Computed values

According to r2SCAN with HSE06 band edges, a W-on-Y antisite (W$_\text{Y}$) in yttrium oxytungstate [P2$_{1}$2$_{1}$2$_{1}$] (Wyck. 4a, frac. coords. 0.02 0.1 0.47, most defect-favoring growth limit) has a formation energy E$_{f}$ of the defect with charge +3 for a Fermi level at the top of the valence band of -8.96 eV, a formation energy E$_{f}$ of the defect with charge +2 for a Fermi level at the top of the valence band of -5.57 eV, a formation energy E$_{f}$ of the defect with charge +1 for a Fermi level at the top of the valence band of -1.85 eV, a formation energy E$_{f}$ of the defect with charge 0 for a Fermi level at the top of the valence band of 2.20 eV, a formation energy E$_{f}$ of the defect with charge -1 for a Fermi level at the top of the valence band of 6.51 eV and a formation energy E$_{f}$ of the defect with charge -2 for a Fermi level at the top of the valence band of 10.88 eV.
According to r2SCAN with HSE06 band edges, an O interstitial (O$_\text{i}$) in pseudobrookite-type magnesium dititanate (under the most favorable growth conditions for the defect) (remark: further charges may be stable) has a formation energy E$_{f}$ of the defect with charge +3 for a Fermi level at the top of the valence band of -0.60 eV, a formation energy E$_{f}$ of the defect with charge +2 for a Fermi level at the top of the valence band of -0.04 eV and a formation energy E$_{f}$ of the defect with charge +1 for a Fermi level at the top of the valence band of 0.79 eV.